First-principles data

| crystal | symmetry | theory | energy of formation [eV/atom] |
|---|---|---|---|
| Ni2GaS3 | Pnma, #62 | DFT (r2SCAN) | -0.55 |